r2SCAN+rVV10 predicts that a near-interface Si dangling bond backed by three Si, HfO$_2$ on Si(001) (0.7 Å into the Si from interface 2, the lower (001) face of Si against HfO2, total charge 0, reaction: Si-F + H2O → Si-OH + HF) (remark: one path at one site in one model; an end point may not be fully relaxed; the path dips below its start; not checked against measurements) has an E$_{rel}$ of the initial state (ref. charge-neutral passivated site alone and free H$_2$O) of -1.03 eV.
RPBE gives a near-interface Ge dangling bond backed by three Ge, GeO$_2$ on Ge(001) (0.9 Å into the Ge from interface 1, total charge 0, reaction: Ge-Cl + H2O → Ge-OH + HCl) (remark: one path at one site in one model; not checked against measurements) an E$_{rel}$ of the initial state (ref. charge-neutral passivated site alone and free H$_2$O) of 0.57 eV and a transition-state energy relative to the isolated neutral passivated site and gas-phase H$_2$O of 1.41 eV.